compound; symmetry; case; theory; remark; resonance frequency for phonon scattering [THz]
4H-SiC; P63mc; Sc on Si's site, 4H polytype, quasi-cubic (k) Si site, charge -1; PBEsol (partly with r²SCAN force constants) + T-matrix; "not checked against measurements; the defect's scattering is probably a little low; a weak resonance can come from the cell's size; from a small supercell, whose images affect the defect strongly"; 5.3